DFT results

isolated Co adatom on 2 ML of pseudomorphic Nb on Mo(110) by DFT (PBEsol) (remark: the same calculation in r2SCAN+rVV10 missed its lab check on metal adatoms; functionals disagree on its spin; the added element's arrangement is assumed) → adatom adsorption energy E_ads (gas-phase atom as zero, negative if bound) -4.965 eV
a single V adatom on Cu(110) by DFT (PBEsol) (remark: the same calculation in r2SCAN+rVV10 missed its lab check on metal adatoms; the adatom is metastable, as it's lower once it enters or rearranges the surface) → adatom adsorption energy E_ads (gas-phase atom as zero, negative if bound) -3.989 eV